DFT results

We ran LDA on Zr2AgAuZn4 (space group Amm2) (remark: doubtful: it includes the strain energy of another functional's geometry) and found that its energy of mixing from ZrAuZn2 and ZrAgZn2 in the Cmcm structure is 0.628 meV/atom.